Crystal, Space group, Case, Theory, Remark, Result
AsCaLi, P4/nmm, -, PET-MAD-S 1.6 (machine-learned potential), -, volume per atom 28 Å³/atom
Al3CoGe2Sc3, P-62m, -, DFT (LDA), -, volume per atom 16 Å³/atom
BaGaPd, P4/nmm, -, MACE-MPA-0 (machine-learned potential), -, elastic stiffness constant C44 14.72 GPa; νH 0.200; polycrystalline longitudinal elastic wave velocity vl 2.442 km s⁻¹; polycrystalline shear wave velocity 1.495 km s⁻¹; elastic-constant Debye temperature TD 159.6 K
Hf2V2N3, Imm2, -, r2SCAN+SOC, -, formation energy from the elements -1.3 eV/atom
B4P3Sb, P3m1, +1% uniaxial strain along [1-100], PET-OMat-S (machine-learned potential), without LO-TO splitting, highest-frequency Γ mode without LO–TO splitting 760 cm-1
AlGaSe3SrTe, Aem2, -, DFT-PBEsol, without LO-TO splitting, highest-frequency Γ mode without LO–TO splitting 380 cm-1
MgCd2S2Se, I-4m2, -, DFT-PBEsol, -, volume per atom 25 Å³/atom
NiRuSc2, Fm-3m, -, DFT (LDA), -, bulk modulus B 152 GPa
Cr5Pb, Cmmm, on the lattice of V5Pb, DFT-PBEsol, doubtful, net magnetic moment μ 0.4 μB per atom
Ca2O6PbW, C2/m, -, DFT-PBEsol, -, formation energy from the elements -2.4 eV/atom
TaWSe3S, Pm, +1.5% biaxial strain in the (001) plane, DFT (LDA), -, density of states N(E) averaged over approximately EF ± 0.2 eV 0.493 states/eV per atom
BaCaCu2Ag2, P-3m1, -, DFT-HSE06, -, density of states N(E) averaged over approximately EF ± 0.2 eV 0.261 states/eV per atom; VRH shear modulus G 15.35 GPa; E_Hill 40.58 GPa; elastic stiffness constant C11 71.86 GPa; elastic stiffness constant C12 26.58 GPa; elastic stiffness constant C13 33.41 GPa